First-principles data

WSi2 (#139), boron-vacancy pair (B(i)–V(W)), in a hole beside the vacant site
functional: RPBE
remark: not checked against measurements
formation energy relative to that of off-center B on W's site: -0.36 eV
defect formation energy relative to the lowest-energy B site at the W-rich limit where a native defect becomes spontaneous: 6.91 eV
defect formation energy relative to the lowest-energy B site at the Si-rich limit where a native defect becomes spontaneous: 0.00 eV
formation energy above that of the most favorable B site, for chemical potentials at the middle of their allowed range: 3.27 eV